Sr2Pd4InGa3 [No. 115] | r²SCAN | Sr 4d partial density of states at the Fermi level per eV per Sr atom: 0.43 | Pd 4d partial density of states at the Fermi level per eV per Pd atom: 0.25 | In 5s partial density of states at the Fermi level per eV per In atom: 0.067 | In 5p partial density of states at the Fermi level per eV per In atom: 0.63 | Ga 4s partial density of states at the Fermi level per eV per Ga atom: 0.083 | Ga 4p partial density of states at the Fermi level per eV per Ga atom: 0.57
NiCu5Ga2 [No. 55] | r²SCAN | ε_2^inter(0.5 eV): 96 | ε_2^inter(0.75 eV): 38 | ε_2^inter(1 eV): 18 | ε_2^inter(1.25 eV): 12 | ε_2^inter(1.5 eV): 11 | ε_2^inter(2 eV): 15
Al6C3N2 [No. 166] | r²SCAN | ε_2^inter(3 eV): 1.2 | ε_2^inter(5 eV): 4.7
Fr2NaBi [P63/mmc] | r2SCAN+rVV10 shifted to the HSE06 gap | real part of the refractive index at 589 nm with the electric field perpendicular to c: 2.40 | index of refraction for c-polarized light (589 nm): 2.83
ZnNbF6 [No. 2] | r²SCAN | width of the fully spin-polarized energy window below the VBM: 4.48 eV | opposite-spin conduction band edge above the CBM: 0.48 eV
Na3Ce5Cl18 [No. 174] | r2SCAN+U | average Bader charge of Na: 0.90 e | average Bader charge of Ce: 2.12 e | average Bader charge of Cl: -0.74 e
Sr4SnSbO [No. 63], 121Sb Mössbauer parameters | r2SCAN+rVV10 | Sb isomer shift relative to InSb: 1.44 mm/s | eQV_zz(Sb): 0.70 mm/s | main component V_zz of the EFG tensor at Sb: 1.60 ×10²¹ V/m² | asymmetry parameter of the electric field gradient at Sb: 1
HfOsP [No. 189] | r²SCAN | lightness (L*): 75 | colour parameter a*: -1 | b* coordinate in CIELAB colour space: -2 | CIELAB chroma C*: 2
SnB5O7F3 [No. 36] | r²SCAN | main component V_zz of the EFG tensor at Sn: 5.76 ×10²¹ V/m² | asymmetry parameter of the electric field gradient at Sn: 0.49
Dy3CuSiSe7 [No. 173] | r²SCAN | ab-plane hole mass: 0.74 m0 | hole effective mass along the c axis: 3.7 m0
PdV4S8 [No. 194] | r²SCAN | ΔH_f: -1.0 eV atom⁻¹
ordered Mg2.5Zn0.5Ga [No. 194] | r²SCAN | average volume of magnesium atoms by Bader partitioning: 8.2 Å3 | average volume of zinc atoms by Bader partitioning: 34.4 Å3 | average volume of gallium atoms by Bader partitioning: 43.3 Å3